First-principles data

Within HSE06 (relaxed in HSE06), F_i in a-In-Ga-Zn-O (In:Ga:Zn = 4:1:1) (at a site where it rests at charge -1 as a fluoride ion, with F bonded to In at 2.08 Å, In at 2.15 Å, In at 2.26 Å, Fermi level at the conduction band minimum, against ½F2) (remark: a learned potential made the glass; not checked against measurements; one site in one model) is found to have an E_f (q = -1) of -2.73 eV.
atomic H adsorbed on Al-terminated θ-CuAl2(001) precovered with 4.1 C2H5 per nm² (1.46 nm² cell) was studied in optB88-vdW//rev-vdW-DF2 (remark: the same calculation in rev-vdW-DF2 missed its lab check on clean surfaces; the surface itself rearranges), where its E_form (ref. H2(g)) equals -0.18 eV and its coverage-induced change in adsorption energy from the clean surface (positive if weaker) equals -0.04 eV.